Computed values

[LAK on r²SCAN geometries] amorphous InGaZnO4 generated with a cooling rate of 270 K/ps, In atom (neighbours O at 2.06, 2.15, 2.19, 2.20, 2.21 and 2.37 Å; nearest metal Ga at 3.09 Å; 3.48 Å from the defect) at interstitial H (charge 0; as H on metal; nearest metals Zn at 1.7 Å, Ga at 2.4 Å, Zn at 2.5 Å, Ga at 2.8 Å and In at 3.0 Å) (remark: a learned potential made the glass; the structure isn't a minimum in HSE06; the isotropic part lacks core polarization; this form is never the stable one in HSE06): ¹¹⁵In Fermi contact hyperfine coupling = -50.6 MHz, ¹¹⁵In hyperfine coupling tensor principal component (smallest in magnitude) = -49.5 MHz, second-strongest principal hyperfine coupling to the indium-115 nucleus = -50.8 MHz, ¹¹⁵In HFCC (largest-magnitude principal component) = -51.5 MHz